Calculated properties

IrCl(CO)3(ads) → Ir(CO)3(ads) + Cl(ads) on Ir(111) at a Cl precoverage of 6.8 nm⁻² (A = 1.03 nm²) was studied in optB88-vdW//rev-vdW-DF2 (remark: the same calculation in rev-vdW-DF2 missed its lab check on clean surfaces' barriers; the barrier may be too high, as the path starts above the reactants' lowest state; the saddle has no imaginary mode on a rigid slab), where its activation barrier from the adsorbed reactant equals 0.63 eV, its energy of the transition state relative to the gas-phase reactant equals -1.09 eV and its energy of the transition state less that on the clean surface, both relative to the gas equals 2.00 eV.
Within RPBE//rev-vdW-DF2, the reaction HCHO* → CH2* + O* on Rh(111) precovered with 3.0 CH2CHCH2 per nm² (1.01 nm² cell) is found to have an activation barrier from the adsorbed reactant of 1.16 eV, a reverse activation barrier from the separately adsorbed products of 1.17 eV and an energy of the transition state less that on the clean surface, both relative to the gas of 0.35 eV.